Simulation summary

Li2InAsS4 (No. 121) by PET-MAD-S 1.6 (machine-learned potential) (remark: without LO-TO splitting) → maximum zone-center phonon frequency (no LO-TO splitting) 393 cm-1
CoAlSi (No. 11), P = 3 GPa by MACE-MPA-0 (machine-learned potential) (remark: without LO-TO splitting) → maximum zone-center phonon frequency (no LO-TO splitting) 425 cm-1
Zr3Ti3MgSe2 (No. 189) by SevenNet-0 (machine-learned potential) (remark: without LO-TO splitting) → maximum zone-center phonon frequency (no LO-TO splitting) 319 cm-1
YZnGa (P63mc), at 4 GPa by HISS (remark: without LO-TO splitting) → maximum zone-center phonon frequency (no LO-TO splitting) 234 cm-1
Ru4GeSi3 (No. 146) by BEEF-vdW (remark: without LO-TO splitting) → maximum zone-center phonon frequency (no LO-TO splitting) 419 cm-1
CaAuAs (No. 187), uniaxial strain ∥ [1-100]: +1.5% by r²SCAN (remark: without LO-TO splitting) → maximum zone-center phonon frequency (no LO-TO splitting) 183 cm-1
HfMoSi2C4 (P3m1), +2% biaxial strain in the (0001) plane by PBEsol (remark: without LO-TO splitting) → maximum zone-center phonon frequency (no LO-TO splitting) 869 cm-1
FeNi2Te4 (No. 12), +3% (001) biaxial strain by HSE06 (remark: without LO-TO splitting) → maximum zone-center phonon frequency (no LO-TO splitting) 228 cm-1
HgZnCdSe3 (No. 9) by r²SCAN (remark: without LO-TO splitting) → maximum zone-center phonon frequency (no LO-TO splitting) 207 cm-1
ZrFe5 (F-43m), at 5 GPa by r²SCAN (remark: without LO-TO splitting) → maximum zone-center phonon frequency (no LO-TO splitting) 417 cm-1
LiAg2In3O6 (C2/m) by MACE-MPA-0 (machine-learned potential) (remark: without LO-TO splitting) → maximum zone-center phonon frequency (no LO-TO splitting) 560 cm-1
WC-type zirconium monosulfide, under biaxial strain of +2% in the (10-10) plane, other dimensions fixed by PBEsol (remark: without LO-TO splitting) → maximum zone-center phonon frequency (no LO-TO splitting) 310 cm-1
Ta2NbC2Si (No. 107) by PBEsol (remark: without LO-TO splitting) → maximum zone-center phonon frequency (no LO-TO splitting) 666 cm-1
IrPtSn4 (P4/mmm), -0.8% biaxial strain in the (001) plane by PBEsol (remark: without LO-TO splitting) → maximum zone-center phonon frequency (no LO-TO splitting) 185 cm-1
TaNbV3 (No. 8), P = 3 GPa by PBEsol (remark: without LO-TO splitting) → maximum zone-center phonon frequency (no LO-TO splitting) 234 cm-1
In2AlP2As (No. 156) by N12 (remark: without LO-TO splitting) → maximum zone-center phonon frequency (no LO-TO splitting) 437 cm-1